Compound & System & Functional & Remark & Result \\
\hline
α-cristobalite SiO2(101) with 4.9 single silanols per nm² & N atom (in C6H19HfN4; bonded to 2 H and N, and to Si of the surface) of the adsorbed product of the step O-Hf(NEtMe)3* + N2H4 → O-Hf(NEtMe)2(NHNH2)* + HNEtMe (earlier: Hf(NEtMe)4 binds at O-H and loses NEtMe as HNEtMe), coverage 0.61 per nm² & HSE06 ΔSCF on r2SCAN+rVV10 geometries & its lab check passed, but had no case like this; the product may have lower forms & core-level N 1s binding energy (from the vacuum level of the adsorbate-free surface, calibrated to one measured line) 406.68 eV \\
(0001) face of beta-Si3N4 bearing 6.0 NH2 and 6.0 NH species per square nanometre & surface N atom (bonded to 2 H and Si, and to Hf of the adsorbate; donating an H bond to N; 0.1 Å above the adsorbate-free surface's top heavy atom; one of 3 alike) beside the adsorbed product of the step N-H* + Hf(OMe)4 → N-Hf(OMe)3* + MeOH, 0.67 nm⁻² coverage & PBEsol ΔSCF on r2SCAN+rVV10 geometries & its lab check passed, but had no case like this; the product may have lower forms & core-level N 1s binding energy (from the vacuum level of the adsorbate-free surface, calibrated to one measured line) 402.22 eV; core-level N 1s binding-energy shift (relative to the substrate's own line) 1.66 eV \\
hydroxylated monoclinic HfO2(-111), with 2.3 terminal OH and 2.3 bridging OH per nm² & N atom (in C3H9HfNO; bonded to 2 C and Hf) of the adsorbed product of the step (O)2Hf(NEtMe)2* + H2O → (O)2Hf(NEtMe)(OH)* + HNEtMe (earlier: Hf(NEtMe)4 binds at O-H and loses NEtMe as HNEtMe, then the grafted group loses NEtMe as HNEtMe to another O-H), coverage 0.76 per nm² & r2SCAN ΔSCF on r2SCAN+rVV10 geometries & its lab check passed, but had no case like this; the product may have lower forms & core-level N 1s binding energy (from the vacuum level of the adsorbate-free surface, calibrated to one measured line) 402.69 eV \\
AlN(10-10), with one NH2 on each top Al and one H on each top N & N atom (in C9H24HfN3; bonded to 2 C and Hf; one of 3 alike) of the adsorbed product of the step N-H* + Hf(NEtMe)4 → N-Hf(NEtMe)3* + HNEtMe, coverage 1.08 per nm² & r2SCAN ΔSCF on r2SCAN+rVV10 geometries & its lab check passed, but had no case like this; the product may have lower forms & core-level N 1s binding energy (from the vacuum level of the adsorbate-free surface, calibrated to one measured line) 401.23 eV; core-level N 1s binding-energy shift (relative to the substrate's own line) 0.36 eV; initial-state part of the N 1s shift (relative to the substrate's own line) -0.01 eV; final-state (screening) part of the N 1s shift (relative to the substrate's own line) 0.37 eV \\